First-principles data

HSE06+D3 gives F (Cmce) a calculated bandgap energy of 6.55 eV.

SCAN0 gives AlBrI2 (P-1) (under 4 GPa pressure) a calculated bandgap energy of 4.41 eV.

HSE06 gives Pb3MgTeS2Se (P1) (under 1 GPa pressure) a calculated bandgap energy of 0.98 eV.

HSE06 gives Cd2Pb2S3Te (P4mm) a calculated bandgap energy of 0.57 eV.

r²SCAN+D3(BJ) gives C4H8N2S4 (C2/m) a calculated bandgap energy of 0.96 eV.

HSE06 predicts that MgSiO3 (P21/c) has a calculated bandgap energy of 6.74 eV. When MgSiO3 (enstatite, Pbca) is measured, the band gap is 8.8 eV (300 K, normal-incidence specular reflectance).

B3LYP gives CdLaCsTe3 (Cmcm) (under uniaxial strain of +1.5% in the [100] direction, other dimensions fixed) a calculated bandgap energy of 2.86 eV.

r²SCAN+D3(BJ) predicts that Li2HPS4 (P1) ([100] axis strained uniaxially by -3%) has a calculated bandgap energy of 2.89 eV.